Simulation summary

| formula | symmetry | method | net moment [μB/atom] |
|---|---|---|---|
| Te₂SeO₉ | #165 | r2SCAN+rVV10 | 0.0 |